rev-vdW-DF2 run on Hf2NbC3 in P-3m1, Ti_Nb, 1/4 substitution (remark: doubtful: it includes the strain energy of another functional's geometry) finished: ΔE_sub = -0.49 eV
OFR2 run on ScNi4Ga in F-43m, Co_Ni, 1/16 substitution (remark: doubtful: it includes the strain energy of another functional's geometry) finished: ΔE_sub = 0.41 eV
r2SCAN+rVV10 run on Hf4NbC4 in I4/m, vanadium atom occupying a niobium lattice site, 1/4 substitution finished: ΔE_sub = 0.45 eV
r2SCAN+SOC run on Hf5Ti2C7 in C2/m, P_C (site 2 of 4), 1/21 substitution (remark: doubtful: it includes the strain energy of another functional's geometry) finished: ΔE_sub = 0.76 eV
PBEsol run on Ni3N in P6322, Co substituting for Ni, 1 in 18 finished: ΔE_sub = 0.10 eV
LAK run on Cd3Se2Te in Fdd2, P substituting for Se (site 2 of 3), 1 in 8 (remark: doubtful: it includes the strain energy of another functional's geometry) finished: ΔE_sub = 2.30 eV
BEEF-vdW run on HfSeTe in P3m1, Bi_Se (site 1 of 4), 1/16 substitution finished: ΔE_sub = 2.67 eV
r²SCAN run on Cu4ZnSn in F-43m, Cd_Sn, 1/4 substitution (remark: doubtful) finished: ΔE_sub = 0.21 eV
PBEsol run on Nb5Te4 in I4/m, Mg_Nb (7-fold site), 1/15 substitution (remark: doubtful: it relaxed to a cell whose proportions differ from the given one's by over 8%) finished: ΔE_sub = 0.08 eV
MACE-MPA-0 (machine-learned potential) run on VNiP in P-62m, Cu substituting for Ni, 1 in 9 finished: ΔE_sub = 1.13 eV
vdW-DF-C09 run on ZrSnS3Se in P3m1, La_Zr (site 2 of 2), 1/6 substitution (remark: doubtful: it includes the strain energy of another functional's geometry) finished: ΔE_sub = 0.33 eV
PET-OMAD-S (machine-learned potential) run on ordered Cd0.75Hg0.25Te in Amm2, Ga_Hg, 1/4 substitution finished: ΔE_sub = -0.10 eV
HSE06 run on Ta6CrRu in I4/mmm, Fe_Ru, 1/4 substitution (remark: doubtful: it includes the strain energy of another functional's geometry) finished: ΔE_sub = 2.31 eV
r2SCAN+D3(BJ) run on GeGa4Se7 in Pc, Sb_Se (site 2 of 7), 1/28 substitution (remark: doubtful: it includes the strain energy of another functional's geometry) finished: ΔE_sub = 2.08 eV
SevenNet-0+D3(BJ) (machine-learned potential) run on KNa2PO3S in Cm, Sb_S, 1/4 substitution finished: ΔE_sub = 2.99 eV
HSE06 run on CrGa2AlO6 in R3, Ni_Cr, 1/4 substitution (remark: doubtful: it includes the strain energy of another functional's geometry) finished: ΔE_sub = 3.98 eV
HSE06 run on MgRh2Pt in P4/mmm, Cu_Rh, 1/16 substitution finished: ΔE_sub = 0.35 eV
r2SCAN+SOC run on ZnIn2 in Fm-3m, Sn_In, 1/16 substitution (remark: doubtful: it includes the strain energy of another functional's geometry) finished: ΔE_sub = 0.24 eV
r²SCAN run on FeAlGe in I4mm, Sb_Ge, 1/9 substitution finished: ΔE_sub = 1.17 eV
PET-OMat-S (machine-learned potential) run on InAlAsSb in Pm, P_Sb (next to 1 Al and 3 In), 1/6 substitution finished: ΔE_sub = -0.56 eV
BEEF-vdW run on HfZrMoN3 in P-6m2, Ti substituting for Zr (site 1 of 2), 1 in 8 (remark: doubtful: it includes the strain energy of another functional's geometry) finished: ΔE_sub = 0.12 eV
r2SCAN+D3(BJ) run on Ca5Ge3O11 in P-1, Sn substituting for Ge (site 2 of 3), 1 in 6 (remark: doubtful: the cell isn't fully relaxed) finished: ΔE_sub = 1.46 eV
r2SCAN+SOC run on Ta3Ti2VC6 in P-1, Mo_Ta (site 2 of 2), 1/6 substitution (remark: doubtful: it includes the strain energy of another functional's geometry) finished: ΔE_sub = 1.49 eV
r²SCAN run on MgMoN2 in P63/mmc, Sr_Mg, 1/8 substitution (remark: doubtful) finished: ΔE_sub = 2.67 eV
PBEsol run on ordered Mg3In0.5Al0.5 in P4/mmm, Mn_Mg (next to 4 In and 8 Mg), 1/24 substitution finished: ΔE_sub = 0.99 eV
rev-vdW-DF2 run on HfGe in Fm-3m, As_Ge, 1/16 substitution (remark: doubtful: it includes the strain energy of another functional's geometry) finished: ΔE_sub = -0.85 eV
vdW-DF3-opt2 run on Co2AuSi4 in R-3m, Cd substituting for Au, 1 in 4 (remark: doubtful: it includes the strain energy of another functional's geometry) finished: ΔE_sub = 0.45 eV
HSE06 run on SnSi5C4Ge2 in Pmm2, B_C (site 1 of 4), 1/16 substitution finished: ΔE_sub = -0.61 eV
BLYP run on V2MoB6 in P6/mmm, Ti_V, 1/6 substitution (remark: doubtful: it includes the strain energy of another functional's geometry) finished: ΔE_sub = -1.11 eV
r2SCAN+D3(BJ)-ATM+SOC run on Hf4ZrS5Se5 in Cm, As substituting for Se (site 5 of 5), 1 in 10 (remark: doubtful: it includes the strain energy of another functional's geometry) finished: ΔE_sub = 2.39 eV
PBEsol run on Ba2Sc2O5 in Pbam, P_O (site 2 of 3), 1/20 substitution finished: ΔE_sub = 6.50 eV
PBEsol run on monoclinic Nb6C5, Ta_Nb (site 1 of 2), 1/18 substitution finished: ΔE_sub = -0.09 eV